Calculated properties

Task: estimate the r2SCAN result for M'-yttrium orthotantalate (space group P2/c) (-1% (100) biaxial strain).
Answer: low-frequency dielectric constant 15.5

Task: estimate the PBEsol result for barium strontium tungsten oxide (Ba2SrWO6) (space group I4/m).
Answer: low-frequency dielectric constant 28.4

Q: What does PBEsol give for Ga2Al3P5 (space group R3m)?
A: The low-frequency dielectric constant is 11.3.

In experiments on GaN (wurtzite, P63mc) at ambient pressure, the static permittivity is 9.
Q: What does r2SCAN give for gallium mononitride (space group R3m) (at a pressure of 7.5 GPa)?
A: The low-frequency dielectric constant is 9.4.